the reaction AlHCl* → AlCl* + H* on Al-terminated Al3Ti(110) was studied in RPBE//rev-vdW-DF2, where its E$_{a}$ from the adsorbed reactant equals 0.35 eV.
Within DFT (PBEsol), the band of the O-H stretch of weakly hydrogen-bonded OH bonded to Si (the higher in wavenumber of 2 such; 2 modes per cell) at the reacting site before the step O-HfCl3* + N2H4 → O-HfCl2(NHNH2)* + HCl (earlier: HfCl4 binds at O-H and loses Cl as HCl) on α-cristobalite SiO2(101) with 4.9 single silanols per nm² (1.6 nm² cell) (remark: not checked against measurements) is found to have an IR intensity per cell with the field normal to the surface of 140 km/mol.
Within r2SCAN meta-GGA, an O atom (bonded to 1 Ga and 2 Zn; 3.99 Å from the defect) at an O vacancy (charge 0; the missing O was bonded to 1 In, 2 Ga and 1 Zn; nearest metals Ga at 1.5 Å, Ga at 1.7 Å, Zn at 2.2 Å, In at 2.4 Å and Ga at 3.5 Å) in amorphous InGaZnO4 (remark: not checked against measurements; a learned potential made the glass; with the core hole its sign may differ) is found to have an initial-state chemical shift of the O 1s binding energy from its mean in the defect-free film of -0.60 eV and an initial-state chemical shift of the O 1s XPS binding energy from the same atom's defect-free value of -0.03 eV.
one Ga atom on free-standing monolayer 1H-NbS2 with two S vacancies, one in each face and as close as they can be was studied in RPBE on rev-vdW-DF2 geometries (remark: the same calculation in r2SCAN+rVV10 missed its lab check), where its binding energy at the most stable site, relative to the free atom (positive = bound) equals 2.48 eV, its saddle-point energy for passing through, measured from the free-atom limit equals -0.95 eV, its relative energy of the deepest site (zero: adatom on pristine sheet) equals 0.37 eV and its energy difference between the penetration transition state and an adatom on the pristine sheet, positive if the transition state is higher equals 1.90 eV.
The reaction Si-H* + EtOH → Si-OEt* + H2 (EtOH = ethanol) on Si(100)-(2×1), with one H on each dimer atom (1.18 nm² cell) was studied in rev-vdW-DF2//r²SCAN+rVV10 (remark: r2SCAN+rVV10 missed its lab check on barriers), where its E$_{a}$ from the adsorbed state equals 1.35 eV and its apparent activation energy relative to the separated reactants equals 1.05 eV.
the gas-phase dissociation IrCp(C2Me2)(CO) → IrCp(C2Me2) + CO (C2Me2: 2-butyne) was studied in B2GP-PLYP-D3(BJ)//ωB97X-D3(BJ) (remark: not checked against measurements), where its ΔE$_{diss}$(0 K) equals 1.27 eV.
HF$_{2}$⁻-induced rupture of the Si–Cl bond of SiH$_{3}$-Cl in aqueous media (3 added explicit waters, c(etchant) = 1 mol/L, along the associative path) was studied in ωB97M-V/SMD//B3LYP-D4 (remark: this method missed its lab check; no saddle was found, so a constrained structure stands in for it), where its ΔG of TS1 for Si-F bond formation at 25 °C with respect to the separate reactants equals 24.6 kJ mol⁻¹ and its free energy of the second transition state (Si–Cl bond breaking) relative to the isolated reactants at 25 °C equals -6.7 kJ mol⁻¹.
Within r²SCAN on r²SCAN+rVV10 geometries, the reaction Si-CH3 + HF → Si-F + CH4 of one molecule with one Si-CH3 bond in a-SiC:H with 42 at.% H (modeled as Si$_{40}$C$_{44}$H$_{60}$) (one representative reaction site, r(Si–C) = 1.88 Å, first shell of attacked Si: 1 H + 3 C, of leaving C: 3 H + 1 Si, at 109°, 111° and 115° from the C–Si bond) (remark: barely checked against measurements; the glass is a bond-switching model; probably about 0.2 eV too low, to judge by coupled cluster on molecules) is found to have an E$_{TS}$ (vs. free gas + empty glass) of 1.63 eV and a reaction barrier measured from the molecule's most stable state beside the bond of 1.35 eV.
The etch step *OH + *OH → *O + H2O(g) (H2O forming from OH and a neighbouring OH; once the site has reacted with 2 HF) on clean surface of amorphous HfO$_{2}$ (1.19 nm² slab cell) was studied in r²SCAN+rVV10 (remark: not checked against measurements; one patch of a glass that a learned potential made; other bonds change too; the initial surface may have a lower form), where its reaction energy to separated products at the most favorable site found equals 1.10 eV.
the 180° domain boundary on (11$\bar{2}$0) in wurtzite AlN (armchair domain wall between opposite polarities, +5% biaxial strain transverse to the polar axis) was studied in DFT (PBEsol) (remark: not checked against measurements), where its domain wall formation energy (DWE) equals 216.5 mJ/m², its domain-wall migration barrier per unit area equals 146.4 mJ/m² and its polarization difference across the domain wall equals 216.4 μC/cm2.
Within RPBE//rev-vdW-DF2, TiCl2 adsorbed on Al-terminated γ-TiAl(110) (remark: the same calculation in rev-vdW-DF2 missed its lab check; may include the slab's own magnetism) is found to have an E$_{form}$ (ref. Ti(s), HCl(g), H$_{2}$(g)) of -3.30 eV.
Interstitial H (charge -1; 2.3 Å into the amorphous SiO2 from the interface; nearest its centre are H at 0.0 Å, Si at 1.5 Å and O at 2.4 Å) in a stack of a-HfO$_{2}$/a-SiO$_{2}$ stack was studied in PBEsol on HSE06 geometries (remark: atoms' shifts narrowly missed their lab check; one small model of the interface), where its initial-state Si 2p binding energy shift due to the defect, for a single atom 3.3 Å from the defect centre equals -0.27 eV, its change in O 1s binding energy on introducing the defect (initial-state model, single atom, lower in value of 2 kinds of site 3.3 Å from the defect centre) equals -0.42 eV and its initial-state ΔBE(O 1s) due to the defect (avg. of 2 atoms, higher ΔBE of 2 site types 3.3 Å from defect center) equals -0.15 eV.
the elementary step PH$_{2}$* → PH* + H* on Si-terminated MoSi$_{2}$(10$\bar{1}$1) (hexagonal phase) was studied in harmonic transition-state theory on optB88-vdW//rev-vdW-DF2 (remark: the same calculation in rev-vdW-DF2 missed its lab check on barriers; the surface itself rearranges; the saddle is mainly another motion than the bond's breaking), where its base-10 logarithm of the forward reaction rate constant in s⁻¹ at 200 °C equals 5.6, its base-10 logarithm of the forward reaction rate constant in s⁻¹ at 300 °C equals 6.9 and its base-10 logarithm of the forward reaction rate constant in s⁻¹ at 400 °C equals 7.9.
A surface O atom (bonded to H and Zn, and to Al of the adsorbate; 0.7 Å above the adsorbate-free surface's top heavy atom) beside the adsorbed product of the step O-H* + AlCl3 → O-AlCl2* + HCl on hydroxylated (0001) surface of wurtzite ZnO with 5.6 bridging OH groups per nm² (surface coverage 0.92 nm⁻²) was studied in PBEsol ΔSCF on r²SCAN+rVV10 geometries (remark: its lab check passed, but had no case like this; the slab has an unscreened polarization field; the slab's own field lowers the top's lines by roughly 0.2 eV against the substrate's; the product may have lower forms), where its O 1s binding energy (referenced to the vacuum level of the adsorbate-free surface, calibrated to one measured line) equals 535.71 eV and its XPS chemical shift of O 1s from the substrate component equals 2.18 eV.
perovskite SrTiO3 with 1 Ti vacancy and 2 O vacancies in 4 formula units (lowest arrangement found, stress-free) was studied in DFT-LDA (remark: not checked against measurements), where its energy relative to 0.75 perovskite SrTiO3 + 0.25 rock-salt SrO equals 639.3 meV per formula unit.
the gas-phase reaction CH3F → CH3 + F was studied in a collision-limit estimate on CCSD(T)//PBE0-D3(BJ) (remark: not checked against measurements), where its log₁₀ of the upper-bound high-pressure-limit rate coefficient in s⁻¹ at 200 °C equals -33.2, its log₁₀ of the upper-bound high-pressure-limit rate coefficient in s⁻¹ at 300 °C equals -24.4 and its log₁₀ of the upper-bound high-pressure-limit rate coefficient in s⁻¹ at 400 °C equals -18.2.
the reaction CF3C(O)CC(CF3)O* → CF2C(O)CC(CF3)O* + F* on Ir(211) was studied in RPBE//rev-vdW-DF2, where its E$_{a}$ from the adsorbed reactant equals 1.16 eV.
the gas-phase reaction SiH3I → SiH3 + I was studied in a collision-limit estimate on CCSD(T)//PBE0-D3(BJ) with Lindemann falloff (remark: not checked against measurements), where its upper-limit log10 k (k in s⁻¹) at 300 °C with 100 Pa of N$_{2}$ as bath gas equals -14.1.
The initial uptake of tetrakis(ethylmethylamido)hafnium after the inhibitor (dimethylamino)trimethylsilane (100 Pa; a full layer wherever it stays) on bare W(110) versus amorphous Si3N4 with 4.3 NH2 and 4.3 NH per nm² (precursor at 10 Pa) was studied in transition-state theory on optB88-vdW//r²SCAN+rVV10 (no better than guessing on published processes) (remark: r2SCAN+rVV10 missed its lab check on sticking probabilities; first steps on ideal surfaces, not a film's selectivity; one patch of a glass that a learned potential made; the slab has a lower form; this approach missed its lab check on selectivity; uptake on W(110) may be too high), where its log10[uptake rate on W(110) / uptake rate on Si$_{3}$N$_{4}$] at 150 °C equals -14.3, its log10[uptake rate on W(110) / uptake rate on Si$_{3}$N$_{4}$] at 250 °C equals -13.5 and its log10[uptake rate on W(110) / uptake rate on Si$_{3}$N$_{4}$] at 350 °C equals -11.9.
the H⁻ + AlI$_{2}$⁺ ion-pair channel of gas-phase AlHI$_{2}$ under electron impact was studied in CCSD(T)//ωB97X-D3(BJ) (remark: not checked against measurements), where its thermochemical onset at 0 K equals 9.84 eV.
the gas-phase ligand exchange NiCp2 + AlH3 → NiHCp + AlH2Cp was studied in ωB97X-D3(BJ), where its reaction entropy ΔS$_{r}$ (298 K, 1 bar) equals 58.0 J/(mol K) and its zero-point energy correction to the reaction enthalpy equals 2.3 kJ mol⁻¹.
the splitting of the silicon model compound SiF$_{3}$-Si(SiH$_{3}$)$_{3}$ at the Si-Si bond by the OH⁻ anion in water (3 added explicit waters, c(etchant) = 1 mol/L, along the associative path) was studied in r²SCAN-D4/SMD//B3LYP-D4 (remark: this method missed its lab check), where its G(reactant complex) − G(separated reactants) at 25 °C equals 38.5 kJ mol⁻¹, its Gibbs free energy of the first intermediate (adduct) relative to the separated reactants at 25 °C equals -72.1 kJ mol⁻¹, its G(TS2) − G(separated reactants) for the Si–Si bond-breaking step at 25 °C equals -37.3 kJ mol⁻¹, its second-intermediate free energy referenced to the free reactants (bond broken, entering group bonded to the centre, 25 °C) equals -52.2 kJ mol⁻¹, its G(Int3) − G(separated reactants) at 25 °C (Int3: bond cleaved, new group on the centre) equals -45.1 kJ mol⁻¹ and its Gibbs free energy change at 25 °C from the separated reactants to transition state 4 (H-transfer step) equals -46.8 kJ mol⁻¹.
The reaction PH3(g) → PH2* + H* (dissociative adsorption) at the two atoms of one dimer (bare Si and bare Si) on clean Si(001)-2x1, one Ga in the nearest non-bonded like site of the top layer (in-plane supercell area 2.36 nm²) was studied in r²SCAN+rVV10 (remark: the adsorbed state is at another site), where its zero-point correction to E$_{a}$ from the adsorbed state equals -0.09 eV and its ZPE contribution to the adsorption energy of the precursor state before reaction equals 0.09 eV.
Within DFT (PBEsol), interstitial H at the coincidence interface of Pnma NiSi(010) with Ta-terminated WC-type TaN(0001) (A = 1.42 nm² per solute, coincidence lattice of 5:19 surface meshes, azimuthal rotation 7.4°, TaN strained by 3.5% and -3%) (remark: the same calculation in r2SCAN missed its lab check; an idealized interface, with no sites tried inside the TaN; the conductor would break within itself first) is found to have a ΔW$_{sep}$ per solute atom (Rice-Wang), solute on the TaN fracture surface, negative for embrittlement of -1.11 eV.
Within HSE06 on r²SCAN geometries, an H atom (neighbours Ga at 1.74 Å (which has 4 O), In at 2.25 Å (5 O), In at 2.36 Å (5 O); nearest O at 2.56 and 2.66 Å) at an O vacancy holding one H (charge +1; as H on metal; the missing O was bonded to 3 In and 1 Ga; nearest metals Ga at 1.8 Å, In at 2.2 Å, In at 2.3 Å, In at 2.3 Å and In at 3.4 Å) in amorphous In-Ga-Zn oxide (In:Ga:Zn = 5:1:3) (remark: such values missed their lab check, which had only other elements; a learned potential made the glass) is found to have a NQCC C_Q for ²H of 0.046 MHz and an asymmetry η$_{Q}$ of the quadrupole coupling tensor of 0.16.
Within rev-vdW-DF2 + harmonic transition-state theory, inward diffusion of H at the Ru(10-10) surface (1.4 H atoms/nm², from its most stable site up to 2.15 Å deep to that 2.15 to 4.3 Å deep, no tunneling) is found to have a log₁₀ k (T = 200 °C, k in s⁻¹) of 6.0, a log₁₀ k (T = 300 °C, k in s⁻¹) of 7.2 and a log₁₀ k (T = 400 °C, k in s⁻¹) of 8.1.
2H-WS$_{2}$:V (P63/mmc, [V] = 7.7×10²⁰ cm⁻³, 4.17% of W sites) (ordered uncharged dopants in a bulk layered crystal, r2SCAN+rVV10-optimized lattice of the undoped material, spin-orbit effects ignored) was studied in r²SCAN on r²SCAN+rVV10 geometries (remark: not checked against measurements), where its Fermi level position below the valence band maximum equals 0.390 eV and its height of the conduction-band minimum (CBM) above the Fermi energy equals 1.485 eV.
Within r2SCAN meta-GGA, hexagonal SiC (carborundum) [P6$_{3}$mc] (4H phase, stretched in the [2$\bar{1}$$\bar{1}$0] direction, transverse and shear stresses relaxed) is found to have an ε$_{trans}$ (⊥ load, ⊥ [0001]) at ε$_{axial}$ = +15% of -3.2 %, an ε$_{trans}$ (⊥ load, ⊥ [0001]) at ε$_{axial}$ = +17.5% of -3.7 %, an ε$_{trans}$ (⊥ load, ⊥ [0001]) at ε$_{axial}$ = +20% of -4.3 %, an ε$_{trans}$ (⊥ load, ⊥ [0001]) at ε$_{axial}$ = +22.5% of -4.9 %, an ε$_{trans}$ (⊥ load, ⊥ [0001]) at ε$_{axial}$ = +25% of -5.6 % and an ε$_{trans}$ (⊥ load, ⊥ [0001]) at ε$_{axial}$ = +27.5% of -6.4 %.
Within PBE0-D3(BJ), the gas-phase reaction SiMe3(NEtMe) → SiMe2(NEtMe) + Me is found to have a ΔH$_{diss}$(298 K) of the bond of 363.9 kJ mol⁻¹ and a ΔrS(298 K, 1 bar) of 166 J/(mol K).
The band of the Ge-H stretch of GeH bonded to three Ge (one mode per cell) at the reacting site after the step Ge-H* + HfCl4 → Ge-HfCl3* + HCl on (2×1)-reconstructed Ge(100) surface with each dimer atom capped by a single H (1.3 nm² per periodic cell) was studied in DFT (PBEsol) (remark: the product may have lower forms), where its harmonic wavenumber equals 1976 cm⁻¹.
the gas-phase dissociation Si(GeH3)F3 → SiF3 + GeH3 was studied in ωB97M-V//ωB97X-D3(BJ) (remark: not checked against measurements), where its ΔE$_{diss}$(0 K) equals 3.42 eV.
hexagonal ScBe$_{5}$ [P6/mmm] (r2SCAN lattice parameters and atomic positions) was studied in HSE06 + Boltzmann transport with a constant mean free path (remark: not checked against measurements), where its relative resistivity change in a transverse magnetic field (orbital effect, averaged over three axes, B times mean free path of 100 T nm) equals 1.5 %, its relative resistivity change in a transverse magnetic field (orbital effect, averaged over three axes, B times mean free path of 1000 T nm) equals 34 %, its longitudinal Lorentz-force magnetoresistance Δρ/ρ$_{0}$ (three-axis mean, B × mean free path = 100 T nm) equals 0.62 % and its longitudinal Lorentz-force magnetoresistance Δρ/ρ$_{0}$ (three-axis mean, B × mean free path = 1000 T nm) equals 14 %.